First-principles data

Task: estimate the r²SCAN result for Ca3MgGa3 [Cmcm, No. 63].
Answer: 44 component of the elastic stiffness tensor in Voigt notation 22.9 GPa, 55 component of the elastic stiffness tensor in Voigt notation 35.6 GPa and 66 component of the elastic stiffness tensor in Voigt notation 30.0 GPa

Q: What does r²SCAN+rVV10 give for Cs2HgOH [P21/m]?
A: The Hg 5d partial density of states at the Fermi level per eV per Hg atom is 0.002, the O 2p partial density of states at the Fermi level per eV per O atom is 0.057 and the H 1s partial density of states at the Fermi level per eV per H atom is 0.055.

Task: estimate the r²SCAN result for Ba2Zn4InSi3 [P-4m2].
Answer: In 5p orbital occupancy per atom 2.7, centroid of the occupied In 5p PDOS (EF = 0) -2.91 eV, Si 3p orbital occupancy per atom 3.9 and centroid of the occupied Si 3p PDOS (EF = 0) -2.46 eV

Q: What does r²SCAN give for ZrTiMoPt [F-43m, No. 216]?
A: The enthalpy of formation is -0.60 eV atom⁻¹.